With rev-vdW-DF2, we obtain for the reaction Ru(PhEt)(chd)(g) + 5/2 CH3OH(g) → Ru(s) + 7 C2H4(g) + 5/2 CO(g) (PhEt: ethylbenzene, chd: 1,3-cyclohexadiene) (remark: this method missed its lab check, putting depositions too far uphill) an electronic reaction energy of 5.58 eV, a reaction free energy with each gas at 1 bar (200 °C) of 0.14 eV, a reaction free energy with each gas at 1 bar (300 °C) of -0.86 eV and a reaction free energy with each gas at 1 bar (400 °C) of -1.85 eV.
Calculations on wurtzite AlN with Sr on 8.33% of the cation sites and Ge on 8.33% of the cation sites (stress-free, one quasi-random Al40Sr4Ge4N48 cell, uniform polarization reversal through the layered hexagonal structure) with r2SCAN+rVV10 yield a volume per cation site (at the transition state) of 21.14 Å³, a c/a ratio (at the transition state) of 1.272 and a computed band gap (at the transition state) of 2.44 eV.
With r²SCAN, we obtain for a Ga atom (neighbours O at 1.78, 1.83, 1.87 and 1.91 Å; nearest metal Ga at 3.12 Å; 2.39 Å from the defect) at interstitial H (charge +1; as a hydroxyl; nearest metals Ga at 2.4 Å, Ga at 2.5 Å, Ga at 2.5 Å, Zn at 3.0 Å and Ga at 3.1 Å) in amorphous Ga-Zn-O with Ga:Zn = 5:1 (remark: such values missed their lab check; a learned potential made the glass) a quadrupole coupling C_Q of ⁷¹Ga of 21.8 MHz and a field-gradient asymmetry η of 0.48.
With rev-vdW-DF2//r2SCAN+rVV10, we obtain for the reaction BH2* → BH* + H* (decomposition of an adsorbed fragment; the group's H moves to a surface Ge atom that is three or more bonds from its site, and its B atom bonds to a surface Ge atom that is two bonds from its site) at the two atoms of one dimer (Ge-BH2 and Ge-H) on otherwise clean Ge(001)-2x1 strained in plane by −1.5% (periodic surface cell, 2.48 nm²) (remark: r2SCAN+rVV10 missed its lab check on barriers; a state with two lone dangling bonds may have a lower, spin-polarized form; the surface rearranged as it relaxed) a reverse barrier of 0.99 eV.
With rev-vdW-DF2//r2SCAN+rVV10, we obtain for the reaction Ga(OiPr)* + iPrOH(g) → Ga(OiPr)2* + H* (on O) at a top Ga atom (originally bonded to 3 O) on clean β-Ga2O3(010) (1.37 nm^2 surface supercell) (remark: not checked against measurements; a state may be metastable; the surface is metastable, as it has a lower form) a reaction energy of the ligand's uptake of -2.07 eV.
Calculations on Bi migration by the vacancy mechanism in Ti2AlN (P63/mmc) (on Al's site, paired with a vacancy of Al) with PBEsol on r2SCAN geometries (remark: not checked against measurements; activation energies built on it missed their lab check) yield a migration barrier (within the (001) plane) of 0.80 eV and a top of the highest hop in which the guest moves (above the lowest guest-vacancy pair) of 0.50 eV.
Calculations on the Sc(Hf)-F(O) complex in hafnium zirconate (HfZrO4) (Pc, monoclinic) (polar orthorhombic phase, Hf and Zr in alternate (001) planes, charge -1, spin 1/2, on the O site with 2 Hf and 1 Zr at a mean 2.11 Å, about C1 symmetry, nucleus: Sc with 6 O at 2.11 to 2.34 Å and 1 F at 2.13 Å, part of the defect, 3.97 Å from the atom with the most spin) with DD-PBE0 on HSE06 geometries (remark: not checked against measurements) yield a quadrupole coupling eQVzz/h of ⁴⁵Sc of 12.7 MHz.
With optB88-vdW//rev-vdW-DF2, we obtain for the reaction Ta(CH3)(NH)Cl* → Ta(CH3)Cl* + NH* on N-terminated ε-TaN(10-11) (remark: the same calculation in rev-vdW-DF2 missed its lab check; the saddle has no imaginary mode on a rigid slab) an activation barrier from the adsorbed reactant of 0.94 eV.
With r2SCAN on HSE06 geometries, we obtain for Na on Al's site in alpha-Al2O3 (R-3c) (charge +1, spin 3/2, about C3 symmetry, nucleus: O with 4 Al at 1.87 to 2.03 Å, 2.17 Å from the atom with the most spin, mean of 3 alike) (remark: the ground state is unsure) a quadrupole coupling eQVzz/h of ¹⁷O of -5.02 MHz and a net spin on the atom (in its Voronoi cell) of 0.288 electrons.
Calculations on the ligand redistribution MoCl4(g) + Al(C2H5)3(g) → Mo(C2H5)Cl3(g) + Al(C2H5)2Cl(g) with transition-state theory with Eckart tunneling on PW6B95-D3(BJ)//ωB97X-D3(BJ) (ωB97X-V for some structures) (remark: not checked against measurements; in ωB97M-V at 300 °C it's limited by collisions, so only an upper bound; a far lower saddle may exist; overstated, as the saddle lies below the reactants) yield a log10 of the rate constant in cm³ molecule⁻¹ s⁻¹ (100 °C, high-pressure limit) of -9.6, a log10 of the rate constant in cm³ molecule⁻¹ s⁻¹ (200 °C, high-pressure limit) of -9.5, a log10 of the rate constant in cm³ molecule⁻¹ s⁻¹ (300 °C, high-pressure limit) of -9.5 and a log10 of the rate constant in cm³ molecule⁻¹ s⁻¹ (400 °C, high-pressure limit) of -9.5.
Calculations on the reaction Ni(dmap)2* → Ni(CH3N(CH3)CH2C(CH3)O)(dmap)* + H* on Al/Ni-terminated NiAl(110) precovered with 4.9 Al(CH3) per nm² (1.64 nm² cell, dmap: 1-dimethylamino-2-propoxide) with harmonic transition-state theory on RPBE//rev-vdW-DF2 (remark: the barrier may be too high, as the path starts above the reactants' lowest state; any barrier to entering the layer is left out) yield a log10 of the reaction probability per collision from the gas (300 °C, if the layer doesn't block it) of -41.3.
With B3LYP-D4/C-PCM, we obtain for TS2 (Sn–O bond cleavage, SnO2 model cluster SnF3-OSn(OH)3, aqueous HF + H3O⁺ etchant) (3 further explicit waters, etchant at 1 mol/L, its parts already together, a path on which the metal first binds the new group; at this point: Sn-O breaks) a Sn-O distance (bond to the leaving group) of 2.943 Å and a magnitude of the imaginary frequency of 94 cm-1.
With ωB97M-V/C-PCM//B3LYP-D4, we obtain for the aqueous cleavage of the Si-O bond of Si(NH2)3-OSiH3 (a cluster model of silicon oxynitride) by HF with H3PO4 (3 further explicit waters, etchant at 1 mol/L, its parts already together, associative path) (remark: this method missed its lab check; in ωB97M-V/SMD it lies below a neighboring minimum, so is no barrier from that side) a Gibbs energy of the third transition state relative to the separated reactants (H transfer, 25 °C) of -37.2 kJ/mol.
With PBE0-D3(BJ) on r2SCAN+rVV10 geometries, we obtain for the reaction Si-O + HBr → Si-Br + H-O of one molecule with one Si-O bond in amorphous SiOCN with 11 at.% H (Si40O40N18C10H14 model) (single typical site: bond length 1.62 Å, Si under attack with 3 O and 1 N neighbors, departing O with 2 Si neighbors and a bond angle of 120°) (remark: the glass is a bond-switching model) a computed gap of the cell at Γ (before the molecule comes) of 6.67 eV and a computed gap of the cell at Γ (with the molecule beside it, before it reacts) of 6.66 eV.
With RPBE, we obtain for interstitial O at the Σ5 (210)[001] symmetric tilt grain boundary in rock-salt TiN (area per solute atom of 0.80 nm²) (remark: not checked against measurements) a Rice-Wang change in the work of separation per solute atom (negative if embrittling) (solute at its most stable site on either fracture surface) of -1.19 eV.
With PBEsol, we obtain for Ru interface diffusion at the Mo(110) ∥ TiN(111) CSL interface (Ti termination) (14:13 coincidence cell, rotation angle 0.8°, TiN strained by 0.2% and -2.7%) (remark: the same calculation in r2SCAN missed its lab check; an idealized interface) a migration barrier of the pair of substitutional Ru and a vacancy on Mo sites (along [-111]) of 1.30 eV and a migration barrier of the pair of substitutional Ru and a vacancy on Mo sites (along [1-12]) of 1.30 eV.
With RPBE//rev-vdW-DF2, we obtain for the reaction SiBr* → Br* + Si* on Si-terminated ZrSi2(021) (axes c < a < b) (remark: not checked against measurements) a reaction energy (each species adsorbed separately) of -0.21 eV.
With PBEsol ΔSCF on HSE06 geometries, we obtain for a C atom (bonded to 1 C at 1.65 Å and 3 Si at 1.91 to 1.95 Å; bonded to the added C; 5.5 Å into the 4H-SiC from the interface) at C on Si's site (charge 0; 6.8 Å into the 4H-SiC from the interface) in a stack of nitrided SiO2 on 4H-SiC(11-20) (remark: atoms' shifts narrowly missed their lab check; one small model of the interface) a core-level C 1s binding-energy shift (relative to the mean line inside the 4H-SiC without the defect) of 0.62 eV, an initial-state part of the C 1s shift (relative to the mean line inside the 4H-SiC without the defect) of 0.72 eV and a final-state (screening) part of the C 1s shift (relative to the mean line inside the 4H-SiC without the defect) of -0.10 eV.
Calculations on N(i) in cubic calcium difluoride (in the lowest-energy configuration along its migration path) with HSE06 (remark: not checked against measurements) yield a relaxation volume (charge +1, Fermi level at the valence band top) of 13.6 Å³ and a relaxation volume (charge +1, Fermi level at the conduction band bottom) of 25.8 Å³.
With PBEsol on rescaled r2SCAN geometries, we obtain for interstitial C in Ni2Al3 (P-3m1) (most stable site, C taken from diamond) (remark: not checked against measurements) a solution energy (without zero-point energy) of 2.88 eV.
With rev-vdW-DF2, we obtain for cyclo[CH(CH3)CH2CH2CH2CH2] adsorbed on Si-terminated HfSi(210) (axes b < c < a) a zero-point energy change on adsorption of -0.03 eV, a net Bader charge on the adsorbate of -0.09 e, a work function change on adsorption (one adsorbate per 1.07 nm²) of -0.46 eV and a highest harmonic wavenumber of the adsorbate of 3005 cm-1.
With r²SCAN, we obtain for an O atom (bonded to 4 Zn; 3.94 Å from the defect) at interstitial H (charge -1; as a hydroxyl; nearest metals Zn at 2.3 Å, Zn at 2.7 Å, Zn at 2.7 Å, Ga at 2.8 Å and In at 2.8 Å) in a-InGaZnO (In:Ga:Zn = 1:1:4) (remark: such values missed their lab check; a learned potential made the glass; metals trap two of the electrons, and in HSE06 such forms are almost never as stable as charge +1; includes a lasting rearrangement of the glass) a quadrupole coupling C_Q of ¹⁷O of -1.07 MHz and a field-gradient asymmetry η of 0.53.
With LDA, we obtain for tetragonal (P42/nmc) HfO2 with Ce on 12.5% of the cation sites (clamped to the polar phase's (111) plane at -2% biaxial strain, in its own lowest orientation, one quasi-random Hf28Ce4O64 cell) (remark: the same calculation in r2SCAN+rVV10 missed its lab check; the tetragonal cell is distorted, and is tetragonal only on average) an energy relative to the polar Pca21 film of 18.5 meV per formula unit.
Calculations on the band of the antisymmetric C-H stretch of CH3 bonded to N (the lower in wavenumber of 2 such; 2 modes per cell) at the reacting site before the step N-Hf(NH2)(NEtMe)2* + NH3 → N-Hf(NH2)2(NEtMe)* + HNEtMe (earlier: Hf(NEtMe)4 binds at N-H and loses NEtMe as HNEtMe, then NH3 replaces the grafted group's NEtMe with NH2, releasing HNEtMe) on NH2/NH-terminated β-Si3N4(0001) (6.0 NH2 nm⁻², 6.0 NH nm⁻²) (supercell cross-section 1.5 nm²) with r2SCAN+rVV10 (remark: not checked against measurements) yield an infrared intensity (per cell, field normal to the surface) of 51 km/mol.
Calculations on inward migration of N at the (111) surface of ferromagnetic Ni (θ_N = 4.2 nm⁻² (2 atoms/cell), least-bound adatom, IS: lowest on-surface minimum, FS: lowest subsurface minimum at depth ≤ 2.15 Å, rest of the adlayer still adsorbed) with r2SCAN+rVV10 + harmonic transition-state theory on rescaled rev-vdW-DF2 geometries and vibrations (remark: not checked against measurements; the saddle leads to a state with another adatom moved) yield a log10 of the rate constant in s⁻¹ (200 °C) of 1.5, a log10 of the rate constant in s⁻¹ (300 °C) of 3.6 and a log10 of the rate constant in s⁻¹ (400 °C) of 5.0.
With HSE06 on r2SCAN geometries, we obtain for an H atom (of a hydroxyl; nearest O at 0.983 and 1.89 Å; its O has Zn at 1.95 Å (which has 4 O), Zn at 2.00 Å (4 O)) at interstitial H (charge +1; as a hydroxyl; nearest metals Zn at 2.4 Å, Zn at 2.6 Å, Zn at 3.1 Å, Ga at 3.1 Å and Zn at 3.1 Å) in amorphous Ga-Zn oxide (Ga:Zn = 1:5) (remark: such values missed their lab check, which had only other elements; a learned potential made the glass) a quadrupole coupling C_Q of ²H of 0.241 MHz and a field-gradient asymmetry η of 0.09.
With PBEsol, we obtain for a nickel adatom on tungsten (211) (remark: the same calculation in r2SCAN+rVV10 missed its lab check on metal adatoms) an adsorption energy from the free atom (negative if bound) of -5.786 eV.
With r²SCAN, we obtain for a Ga atom (bonded to 4 O; 3.55 Å from the defect) at interstitial H (charge +1; as a hydroxyl; nearest metals In at 2.4 Å, Zn at 2.5 Å, In at 2.6 Å, In at 2.7 Å and In at 3.0 Å) in a-InGaZnO (In:Ga:Zn = 5:1:6) (remark: such values missed their lab check; a learned potential made the glass; the sign means little, as η is near 1) a quadrupole coupling C_Q of ⁷¹Ga of 15.3 MHz and a field-gradient asymmetry η of 0.93.
With r²SCAN, we obtain for a regular Al-O bond near the interface of Al2O3 on As-terminated In0.5Ga0.5As(001) (1.0 Å into the amorphous Al2O3 from interface 1, the upper As-terminated (001) face of In0.5Ga0.5As against Al2O3, total charge 0, reaction: Al-O + NH3 → Al-NH2 + H-O) (remark: one path at one site in one model; the bonds that change differ from those named; an end point may not be fully relaxed; the products have a lower arrangement; not checked against measurements) an energy of the final state relative to the neutral site alone and NH3 in the gas of 1.87 eV.
With PBEsol, we obtain for a single Ag adatom on Ta(100) (remark: the same calculation in r2SCAN+rVV10 missed its lab check on barriers) a hopping diffusion barrier in the easiest direction of 0.555 eV.
With DD-RSH-CAM, we obtain for Ru on Si's site in Si2CN4 (Aea2) a distance from the Ru atom to its nearest neighbour, N (charge +2) of 1.80 Å, a displacement of the Ru atom from the lattice site (charge +2) of 0.13 Å, a distance from the Ru atom to its nearest neighbour, N (charge +1) of 1.81 Å, a displacement of the Ru atom from the lattice site (charge +1) of 0.16 Å, a distance from the Ru atom to its nearest neighbour, N (charge 0) of 1.85 Å and a displacement of the Ru atom from the lattice site (charge 0) of 0.22 Å.
Calculations on an O atom (bonded to 1 In and 2 Ga at 1.83 to 2.16 Å) in a-InGaZnO (In:Ga:Zn = 1:4:1) (no defects, quench #7) with HSE06 on r2SCAN geometries (remark: such values missed their lab check; a learned potential made the glass) yield a quadrupole coupling C_Q of ¹⁷O of 4.91 MHz.